DFT results

B₂TeO₆(001) surface (P-1, #2); r2SCAN+D4; valence band maximum below the vacuum level: 8.62 eV